Simulation summary

MgAgBa2 (Amm2, No. 38)
functional: PBEsol+SOC
density of electronic states g(E) within roughly 0.2 eV on either side of the Fermi level: 0.781 states/eV per atom